When thortveitite-type Cd2As2O7 [C2/m] (+0.75% biaxial strain in the (001) plane) is calculated with PBE, the strain-induced change in total energy is 0.383 meV/atom and the mean in-plane stress (negative in compression) is 0.704 GPa. We ran PBEsol on V$_3$Ga$_3$N$_8$ [Pm] (ε_[001] = +3%, uniaxial) and found that its strain-induced change in total energy is 3.424 meV/atom and its longitudinal stress in uniaxial tension (+) or compression (−) is 3.288 GPa. We ran MACE-MPA-0 (machine-learned potential) on β-silicon nitride [P6$_3$/m] ((0001) biaxial strain, ε = +1.2%) and found that its strain-induced change in total energy is 4.966 meV/atom and its mean in-plane stress (negative in compression) is 6.162 GPa. When Fe2Co3Pt [Cmmm] (-1% biaxial strain in the (001) plane) is calculated with EAM (force field), the strain-induced change in total energy is 1.203 meV/atom and the mean in-plane stress (negative in compression) is -1.653 GPa. We ran PBE on KSbO3 [R-3] (+6.75% shear strain between [0001] and [11-20]) and found that its strain-induced change in total energy is 4.965 meV/atom and its τ is 1.479 GPa. We ran SevenNet-0 (machine-learned potential) on Sn$_2$NiPdAg$_4$ [Pm] ((001) biaxial strain, ε = +2%) and found that its strain-induced change in total energy is 2.014 meV/atom and its mean in-plane stress (negative in compression) is 0.918 GPa. When CdAg$_2$ [I4/mmm] (under biaxial strain of +1.5% in the (001) plane, other dimensions fixed) is calculated with PET-OMAD-S (machine-learned potential), the strain-induced change in total energy is 4.464 meV/atom and the mean in-plane stress (negative in compression) is 2.599 GPa. We ran PBEsol on Al$_3$Ga$_2$InAs$_6$ [Cm] ((001) biaxial strain, ε = -1.5%) and found that its strain-induced change in total energy is 5.250 meV/atom and its mean in-plane stress (negative in compression) is -2.361 GPa. We ran PBE on Ga3P2N [Cc] (-2.4% uniaxial strain along [010], other dimensions held) and found that its strain-induced change in total energy is 6.333 meV/atom and its longitudinal stress in uniaxial tension (+) or compression (−) is -4.884 GPa. We ran CHGNet 0.3.0 (machine-learned potential) on La2ScLuO6 [Pm] (+1% uniaxial strain along [001], other dimensions held) and found that its strain-induced change in total energy is 0.734 meV/atom and its longitudinal stress in uniaxial tension (+) or compression (−) is 1.585 GPa. When In4NP2Sb [P-4m2] (+6.75% shear strain between [001] and [100]) is calculated with PBE, the strain-induced change in total energy is 11.46 meV/atom and the τ is 2.103 GPa. We ran PET-OMAD-S+D3(BJ) (machine-learned potential) on Sn3GeSi2N8 [Pm] (+1.5% biaxial strain in the (100) plane, other dimensions held) and found that its strain-induced change in total energy is 6.116 meV/atom and its mean in-plane stress (negative in compression) is 4.818 GPa. When W$_3$NbO$_8$ [Cmmm] (ε_[001] = +1.5%, uniaxial) is calculated with PET-OMAD-S (machine-learned potential) (remark: doubtful: the cells may differ in a second way, such as a distortion that only some of them made, so their differences needn't come from the stated change), the strain-induced change in total energy is 23.24 meV/atom and the longitudinal stress in uniaxial tension (+) or compression (−) is 5.446 GPa. We ran LDA on ordered Si$_{0.5}$Ge$_{0.5}$ [Imm2] ((001) biaxial strain, ε = -0.5%) and found that its strain-induced change in total energy is 0.534 meV/atom and its mean in-plane stress (negative in compression) is -0.798 GPa. We ran Stillinger-Weber (force field) on ordered Cd$_{0.5}$Zn$_{0.5}$Se$_{0.5}$Te$_{0.5}$ [P3m1] (+2.4% axial strain along [11-20] at fixed cross-section) and found that its strain-induced change in total energy is 4.134 meV/atom and its longitudinal stress in uniaxial tension (+) or compression (−) is 1.978 GPa. We ran GFN1-xTB (tight binding) on ordered WS$_{0.25}$Se$_{1.75}$ [Cm] (+3% axial strain along [100] at fixed cross-section) and found that its strain-induced change in total energy is 3.279 meV/atom and its longitudinal stress in uniaxial tension (+) or compression (−) is 1.692 GPa. When Ta2NbVO10 [Pm] (-1% biaxial strain in the (100) plane) is calculated with r2SCAN, the strain-induced change in total energy is 3.895 meV/atom and the mean in-plane stress (negative in compression) is -4.407 GPa. When Al$_2$YLaO$_6$ [I-42m] (+1.6% axial strain along [100] at fixed cross-section) is calculated with SevenNet-0+D3(BJ) (machine-learned potential), the strain-induced change in total energy is 2.619 meV/atom and the longitudinal stress in uniaxial tension (+) or compression (−) is 4.877 GPa. When InCdScO$_4$ [Imma] (ε_[100] = +3%, uniaxial) is calculated with MACE-MPA-0 (machine-learned potential), the strain-induced change in total energy is 5.397 meV/atom and the longitudinal stress in uniaxial tension (+) or compression (−) is 4.120 GPa. We ran PET-OMat-S+D3(BJ) (machine-learned potential) on MnCs$_4$As$_2$Cl$_{12}$ [R-3m] (+1.5% axial strain along [1-100] at fixed cross-section) and found that its strain-induced change in total energy is 0.610 meV/atom and its longitudinal stress in uniaxial tension (+) or compression (−) is 0.428 GPa. When ordered Sc$_{0.5}$Ga$_{0.5}$N [R-3m] ((0001) biaxial strain, ε = +0.5%) is calculated with PBEsol, the strain-induced change in total energy is 0.811 meV/atom and the mean in-plane stress (negative in compression) is 2.535 GPa. When cotunnite-type calcium hydride ((010) biaxial strain, ε = -2.4%) is calculated with PBE, the strain-induced change in total energy is 4.356 meV/atom and the mean in-plane stress (negative in compression) is -2.470 GPa. We ran PBE on anatase titanium dioxide [I4$_1$/amd] (+2% axial strain along [110] at fixed cross-section) and found that its strain-induced change in total energy is 3.558 meV/atom and its longitudinal stress in uniaxial tension (+) or compression (−) is 5.568 GPa. When VTaSe$_5$ [Pm] (under biaxial strain of +2% in the (001) plane, other dimensions fixed) is calculated with PET-OMat-S+D3(BJ) (machine-learned potential), the strain-induced change in total energy is 2.501 meV/atom and the mean in-plane stress (negative in compression) is 0.691 GPa.